{"compound": "BiCo", "space_group": "P6₃/mmc", "system": "in the CoSb lattice", "method": "PBEsol", "lowest ω_opt(Γ) (< 0 if imaginary) [cm⁻¹]": 133.3}